Computed values

compound, symmetry, system, functional, remark, conduction band minimum below the vacuum level [eV], experiment
rh-indium oxide, -, "(0001) slab, film 9.6 angstroms in thickness", DFT (PBE), -, 4.8, In2O3 (Ia-3): electron affinity 4.5 eV
Al3PAs2, P3m1, "(11-20) surface, 4.0 Å film", DFT (PBEsol), -, 3.8, -
α-zinc diphosphide, -, "(001) slab, film 4.6 angstroms in thickness", DFT (PBEsol), -, 3.6, -
GeC5Si2, Cm, "(010) slab, film 6.0 angstroms in thickness", DFT (PBE), -, 4.7, -
In2SeS, R3m, "2D sheet, 1 layer thick", DFT-LDA, doubtful, 5.0, -
lithium barium gallium phosphide LiBaGaP2, I-4m2, "(100) slab, film 7.9 angstroms in thickness", DFT (r2SCAN), -, 3.8, -
c-boron phosphide, -, "(110) slab, film 19.2 angstroms in thickness", DFT (PBE), -, 4.9, -
barium tin sulfide BaSnS2, -, "slab model of the (010) surface, ~12 Å thick", TPSS, -, 1.8, -
SnGe3S2Se2, Pm, "2D sheet, 2 monolayers", r2SCAN+rVV10, doubtful, 3.8, -
GaAl2P2As, Imm2, "(010) surface, 7.8 Å film", DFT (PBEsol), -, 4.4, -
sphalerite zinc telluride, -, "(110) slab, film 8.6 angstroms in thickness", DFT (PBE), -, 3.2, "ZnTe (zincblende, F-43m): electron affinity 3.53 eV"
SnPtSe2S2, -, 2D sheet, rev-vdW-DF2, -, 4.9, -
baddeleyite-type titanium dioxide, -, "(001) slab, film 7.4 angstroms in thickness", DFT (PBEsol), -, 4.8, "TiO2 (rutile, P42/mnm): electron affinity 4 eV (single crystal, derived from Au barrier height, assuming effective mass 9 m0, Au Schottky barrier)"
scandium indium nitride Sc3In2N5, C2/m, "(100) slab, film 18.4 angstroms in thickness", DFT (r2SCAN), -, 5.2, -
HfSSe, P2_1/m, "2D sheet, 3 monolayers", HSE06@PBE, -, 4.7, -
Sc4SeS5, -, sheet, optB88-vdW, doubtful, 5.5, -